First-principles data

PET-OMat-S (machine-learned potential) gives Sr₂Pt₂Sb₃As (Amm2) a polycrystalline shear modulus in the Voigt-Reuss-Hill approximation of 19.48 GPa, a Hill Young's modulus EH of 53.02 GPa, an ω_max(Γ) of the simulation cell of 174.1 1/cm, a Poisson's ratio from the Hill-averaged bulk and shear moduli of 0.361, a longitudinal acoustic velocity (polycrystalline average) of 3.352 km s⁻¹ and a transverse acoustic velocity vT in polycrystalline form of 1.564 km s⁻¹.